DFT results

Calculations on N2O* on Rh(111) bearing 2.5 pre-adsorbed N,N′-dimethylacetamidinate (Me-amd) ligands per nm² (1.57 nm² cell, Me-amd: N,N'-dimethylacetamidinate) with optB88-vdW//rev-vdW-DF2 (remark: the same calculation in rev-vdW-DF2 missed its lab check on clean surfaces) yield a ΔE_ads (negative for stable adsorption) of -0.99 eV. With RPBE-D3//r²SCAN+rVV10, we obtain for SiMe3Cl adsorbed on bare amorphous Al2O3 (coverage 0.90 per nm², intact) (remark: not checked against measurements; one small patch, and a learned potential made the glass; at best metastable, as a reacted form is lower in r2SCAN+rVV10) a binding energy to the surface (negative if bound) of -0.84 eV. Calculations on EtOH adsorbed on GaN(0001), with three F for every four top Ga atoms (coverage 0.95 per nm², intact) with HSE06-D3//r²SCAN+rVV10 (remark: not checked against measurements; the slab has an unscreened polarization field; a bond of the surface opens) yield a binding energy to the surface (negative if bound) of -2.13 eV. Calculations on N2 on unpassivated, bare Al(111) (molecular adsorption, coverage 0.91 nm⁻²) with rev-vdW-DF2 (remark: the same calculation in r2SCAN+rVV10 missed its lab check) yield a binding energy to the surface (negative if bound) of -0.08 eV. Calculations on I on NiSi2(111), Si-terminated and precovered with 6.1 I adatoms/nm² (slab cell with a surface area of 1.15 nm²) with RPBE//rev-vdW-DF2 (remark: the same calculation in rev-vdW-DF2 missed its lab check on clean surfaces) yield a ΔE_ads (negative for stable adsorption) of -1.15 eV and a change in E_ads with respect to the pristine surface (positive = less strongly bound) of 0.92 eV. Calculations on H2Se adsorbed on bare monoclinic HfO2(-111) (coverage 0.76 per nm², intact) with rev-vdW-DF2//r²SCAN+rVV10 (remark: not checked against measurements; at best metastable, as a reacted form is lower in r2SCAN+rVV10) yield a binding energy to the surface (negative if bound) of -0.59 eV. With RPBE//rev-vdW-DF2, we obtain for CH3I adsorbed on θ-CuAl2(101) (Al/Cu-terminated) (remark: the same calculation in rev-vdW-DF2 missed its lab check) a ΔE_ads (negative for stable adsorption) of 0.04 eV and an E_form (ref. CH4(g), HI(g), H2(g)) of 0.78 eV. Calculations on Mo(CO)6 on CO-precovered Mo(321) (6.6 CO/nm²) (slab cell with a surface area of 1.67 nm²) with rev-vdW-DF2 (remark: this method missed its lab check on clean surfaces; an adsorbed state may be short-lived) yield a ΔE_ads (negative for stable adsorption) of -3.45 eV and a change in E_ads with respect to the pristine surface (positive = less strongly bound) of 1.91 eV. With rev-vdW-DF2//r²SCAN+rVV10, we obtain for HNEtMe adsorbed on Si(111), with one H on each top Si atom (molecular adsorption, coverage 0.87 nm⁻²) (remark: not checked against measurements) a binding energy to the surface (negative if bound) of -0.28 eV. With rev-vdW-DF2, we obtain for IrCl(CO)3 adsorbed on Al/Ir-terminated IrAl(110) precovered with 7.8 H per nm² (1.02 nm² cell) (remark: this method missed its lab check on clean surfaces; a bond is so stretched that an adsorbate may be little more than its pieces; an adsorbed state may be short-lived) a ΔE_ads (negative for stable adsorption) of -3.08 eV. With rev-vdW-DF2, we obtain for CO2 on Al-terminated NiAl(100) (remark: this method missed its lab check) a ΔE_ads (negative for stable adsorption) of -2.13 eV and an E_form (ref. H2O(g), CH4(g), H2(g)) of -0.14 eV. Calculations on Co(CO)3(NO) adsorbed on Si-terminated CoSi2(111) precovered with 2.7 N(CH3)2 per nm² (1.12 nm² cell) with optB88-vdW//rev-vdW-DF2 (remark: the same calculation in rev-vdW-DF2 missed its lab check on clean surfaces) yield a ΔE_ads (negative for stable adsorption) of -0.82 eV and a change in E_ads with respect to the pristine surface (positive = less strongly bound) of -0.30 eV. Calculations on cyclo[C(CH3)(SiH3)CHCHCHCH] adsorbed on Si-terminated ZrSi2(021) (axes c < a < b) with r²SCAN+rVV10//rev-vdW-DF2 (remark: the same calculation in rev-vdW-DF2 missed its lab check) yield a ΔE_ads (negative for stable adsorption) of -1.45 eV and an E_form (ref. CH4(g), SiH4(g), H2(g)) of 6.02 eV. With optB88-vdW//rev-vdW-DF2, we obtain for CH3OH adsorbed on Ru(0001) precovered with 5.9 O per nm² (1.02 nm² cell) (remark: the same calculation in rev-vdW-DF2 missed its lab check on clean surfaces) a ΔE_ads (negative for stable adsorption) of -1.08 eV and a change in E_ads with respect to the pristine surface (positive = less strongly bound) of -0.30 eV. With HSE06-D3//r²SCAN+rVV10, we obtain for CF3COOH adsorbate on a bare m-ZrO2(-111) slab (molecular adsorption, coverage 0.75 nm⁻²) (remark: not checked against measurements; at best metastable, as a reacted form is lower in r2SCAN+rVV10; a bond of the surface opens) a binding energy to the surface (negative if bound) of -2.28 eV. With rev-vdW-DF2//r²SCAN+rVV10, we obtain for NF3 adsorbed on Ge(100)-(2×1), with one OH and one H on each dimer, and every OH on the same side of the row (coverage 0.78 per nm², intact) (remark: not checked against measurements; at best metastable, as a reacted form is lower in r2SCAN+rVV10) a binding energy to the surface (negative if bound) of -0.18 eV. Calculations on atomic Cl adsorbed on Si-terminated MnP-type RhSi(011) (axes b < a < c) precovered with 7.6 Cl per nm² (slab cell with a surface area of 1.58 nm²) with rev-vdW-DF2 (remark: this method missed its lab check on clean surfaces) yield a ΔE_ads (negative for stable adsorption) of -2.62 eV and a change in E_ads with respect to the pristine surface (positive = less strongly bound) of 1.01 eV. With rev-vdW-DF2//r²SCAN+rVV10, we obtain for Si2Cl6 adsorbed on Si0.5Ge0.5(100) terminated by OH at every dimer Si and H at every dimer Ge, on alternating sides of the row (molecular adsorption, coverage 0.82 nm⁻²) (remark: not checked against measurements; one random arrangement of the alloy) a binding energy to the surface (negative if bound) of -0.54 eV. With RPBE//rev-vdW-DF2, we obtain for HCHO on PF3-precovered Ir(111) (2.9 PF3/nm²) (slab cell with a surface area of 1.03 nm²) (remark: the same calculation in rev-vdW-DF2 missed its lab check on clean surfaces) a ΔE_ads (negative for stable adsorption) of -0.24 eV. With optB88-vdW//rev-vdW-DF2, we obtain for AlI adsorbed on Al/Rh-terminated RhAl(110) precovered with 7.9 P per nm² (1.01 nm² cell) (remark: the same calculation in rev-vdW-DF2 missed its lab check on clean surfaces; the surface itself rearranges; the layer rearranges into a lower form than its reference; the search may have missed a lower arrangement of the layer) a ΔE_ads (negative for stable adsorption) of -2.28 eV and a change in E_ads with respect to the pristine surface (positive = less strongly bound) of 0.76 eV. With r²SCAN+rVV10, we obtain for Ru(EtCp)2 adsorbed on fluorinated anatase TiO2(101), with 5.2 terminal F and 5.2 bridging F per nm² (molecular adsorption, coverage 0.86 nm⁻²) (remark: not checked against measurements; the gap nearly closes, so it's sensitive to the cell and method) a binding energy to the surface (negative if bound) of -1.23 eV. With rev-vdW-DF2, we obtain for MoI4 adsorbed on the Si-terminated Mo3Si(110) surface pre-covered by 14.8 H nm⁻² (slab cell with a surface area of 1.35 nm²) (remark: this method missed its lab check on clean surfaces; the layer rearranges into a higher form than its reference, and a lower one may exist; an adsorbed state may be short-lived) a ΔE_ads (negative for stable adsorption) of -3.31 eV. With RPBE//rev-vdW-DF2, we obtain for SiH4 adsorbed on Si-terminated TaSi2(10-12) precovered with 15.7 F per nm² (1.53 nm² cell) (remark: the same calculation in rev-vdW-DF2 missed its lab check on clean surfaces; the surface itself rearranges; the layer rearranges into a lower form than its reference; an adsorbed state may be short-lived; it may split as it lands; the layer has a lower arrangement that the search missed; the search may have missed a lower arrangement of the layer; may include a further rebuilding of the surface) a ΔE_ads (negative for stable adsorption) of 0.19 eV. With RPBE//rev-vdW-DF2, we obtain for Mo(C6H6)2* on tetragonal MoSi2(110) (Mo/Si termination) (remark: the same calculation in rev-vdW-DF2 missed its lab check) a ΔE_ads (negative for stable adsorption) of 0.30 eV and a formation energy E_f with respect to solid molybdenum and gaseous CH4 and H2 of 16.13 eV. With HSE06-D3//r²SCAN+rVV10, we obtain for CF2 adsorbed on α-cristobalite SiO2(101) with 4.9 OCH3 per nm² (coverage 0.61 per nm², intact) (remark: not checked against measurements; distant slab atoms move, so it may depend on the cell's size; at best metastable, as a reacted form is lower in r2SCAN+rVV10) a binding energy to the surface (negative if bound) of -0.15 eV. With HSE06-D3//r²SCAN+rVV10, we obtain for BF3 adsorption on fluorinated rutile-phase SnO2(110) (4.7 F_t and 4.7 F_br per nm²) (molecular adsorption, coverage 0.78 nm⁻²) (remark: not checked against measurements; depends on the slab's thickness) a binding energy to the surface (negative if bound) of -0.33 eV. Calculations on CH3* on acac-precovered Al3Sc(111) (mixed Al–Sc termination, 2.5 acac ligands/nm²) (2.03 nm² cell, acac: acetylacetonate) with r²SCAN+rVV10//rev-vdW-DF2 (remark: the same calculation in rev-vdW-DF2 missed its lab check on clean surfaces) yield a ΔE_ads (negative for stable adsorption) of -1.81 eV. Calculations on atomic N adsorbed on β-Si3N4(0001) with 6.0 Si-H and 6.0 NH per nm² (areal density of adsorbates: 0.67 nm⁻²) with rev-vdW-DF2//r²SCAN+rVV10 (remark: not checked against measurements; at best metastable, as a reacted form is lower in r2SCAN+rVV10; a bond of the surface opens) yield a binding energy to the surface (negative if bound) of -2.20 eV and an adsorption energy using one-half the total energy of free N2 as the zero of 2.96 eV. Calculations on adsorbed SiF3N(CH3)2 on Si/Ti-terminated Ti5Si3(0001) with rev-vdW-DF2 (remark: this method missed its lab check; the program warned about an electronic state) yield a ΔE_ads (negative for stable adsorption) of -2.10 eV and a ΔE_f (references: CH4(g), NH3(g), SiH4(g), HF(g), H2(g)) of -4.68 eV. Calculations on CF4 on clean AlN(10-10) (molecular adsorption, coverage 1.08 nm⁻²) with HSE06-D3//r²SCAN+rVV10 (remark: not checked against measurements) yield a binding energy to the surface (negative if bound) of -0.28 eV. Calculations on MoO2Cl2 adsorbed on fluorinated wurtzite ZnO(0001), with 5.6 bridging F per nm² (molecular adsorption, coverage 0.92 nm⁻²) with RPBE-D3//r²SCAN+rVV10 (remark: not checked against measurements; the slab has an unscreened polarization field; a bond of the surface opens) yield a binding energy to the surface (negative if bound) of -1.77 eV. With rev-vdW-DF2, we obtain for Hf(NEtMe)4 adsorbed on bare TiN(111), ending in Ti (molecular adsorption, coverage 0.68 nm⁻²) (remark: the same calculation in r2SCAN+rVV10 missed its lab check; may include a change of the slab's magnetic state; at best metastable, as a reacted form is lower in r2SCAN+rVV10) a binding energy to the surface (negative if bound) of -2.97 eV.